DFT results

formula  space group  case  method  remark  result
NaCr5Se8  C2/m  neutral Se-site vacancy (site 4 of 4), 28-atom cell, from the pure elements  PET-OMat-S (machine-learned potential)  -  formation energy E_f 2.02 eV
Ca3Ag2Ga  P4/mmm  -  PET-OMAD-S (machine-learned potential)  -  shear modulus (VRH average) 20.59 GPa; Hill-averaged Young's modulus 52.69 GPa; elastic tensor component C11 55.96 GPa; elastic tensor component C12 29.89 GPa; elastic tensor component C13 32.09 GPa; elastic tensor component C33 58.70 GPa
FeIr4Zn  P4/mmm  -  PBEsol  not the ground state; without LO-TO splitting  highest optical phonon frequency at Γ 250 cm-1
Rb2PdH4(100) surface  P42/mnm  14.5 Å film  r2SCAN+D3(BJ)  -  conduction band minimum below the vacuum level 1.41 eV
CuGeAsS  R3m  P substitutional on As, 12.5% P  r2SCAN  -  near-Fermi-level density of states (DOS, window half-width ≈ 0.4 eV) 0.091 states/eV per atom
CaMg14Hf  P4/mmm  neutral Mg-site vacancy (site 4 of 5), 32-atom cell  mTASK  -  near-Fermi-level density of states (DOS, window half-width ≈ 0.4 eV) 0.462 states/eV per atom
monoclinic BaCO3  -  neutral Cu at an interstitial site, 40-atom cell  vdW-DF2  -  calculated widest gap in the density of states around E_F 1.839 eV; calculated HOMO-LUMO energy gap ΔE_HL 0.267 eV
B6P3AsSb2  Cm  neutral As antisite on the B site (next to 1 P), 36-atom cell  r2SCAN  -  largest host-atom relaxation distance 0.476 Å
Sr2CoCuP2(11-20) surface  P-6m2  7.8 Å film  r2SCAN  -  surface formation energy 0.93 J/m²
La2Pd3AgP4  P-4m2  -  v2-sregTM  -  near-Fermi-level density of states (DOS, window half-width ≈ 0.4 eV) 0.332 states/eV per atom
PtS  P42/mmc  Ag substituting for Pt, 1 in 16  SCAN  doubtful: it includes the strain energy of another functional's geometry  substitutional energy 1.44 eV
ScFeC2(100) surface  P4/nmm  8.3 Å film  HSE06  doubtful: it includes the strain energy of another functional's geometry  surface formation energy 1.59 J/m²
ordered In0.2Al0.8Sb(100) surface  I-4m2  4.4 Å film  MGGAC  -  calculated energy band gap 1.92 eV
La2PdIn2  C2/m  (010) surface, 4.0 Å film  r2SCAN  -  near-Fermi-level density of states (DOS, window half-width ≈ 0.2 eV) 0.978 states/eV per atom
Hf4InSn  P4/mcc  -  HSEsol  -  calculated energy band gap 0.00 eV
PdNi3Se6  R3  neutral Ni-site vacancy (site 3 of 3), 30-atom cell, from the pure elements  MACE-MPA-0 (machine-learned potential)  -  formation energy E_f 1.00 eV
Li3CuCl4  R3m  neutral Cu-site vacancy, 32-atom cell  r2SCAN  -  calculated widest gap in the density of states around E_F 3.286 eV; calculated HOMO-LUMO energy gap ΔE_HL 0.000 eV
BaPd2Al3  Cmcm  Ag substitutional on Pd, 1 in 8  LAK  -  near-Fermi-level density of states (DOS, window half-width ≈ 0.4 eV) 0.402 states/eV per atom
ordered Cd0.6Zn0.4S0.4Te0.6(100) surface  Imm2  6.4 Å film  HISS  -  conduction band minimum below the vacuum level 3.60 eV
SrB2S4  Cc  N substitutional on S (site 2 of 4), 1 in 24  r2SCAN+D4  doubtful: the cell isn't fully relaxed  M_tot per cell 1 μ_B; maximum spin magnetic moment on a single atom 0.425 μ_B
Pt4Cu  I4/m  -  v2-sregTM  -  calculated energy band gap 0.00 eV
ordered Hf0.5Ti0.5TaGe  I4mm  -  mBEEF  -  near-Fermi-level density of states (DOS, window half-width ≈ 0.2 eV) 0.475 states/eV per atom
NiBiF5  C2/c  Pb substitutional on Bi, 1 in 4  r2SCAN  not the ground state  substitutional energy 1.11 eV
CsF2  -  (001)-cut slab, about 11 Å thick, with Cl for the outermost F  PBEsol  doubtful: the average over energy may be far from the value at the Fermi level itself, and can even change the other way  near-Fermi-level density of states (DOS, window half-width ≈ 0.2 eV) 1.697 states/eV per atom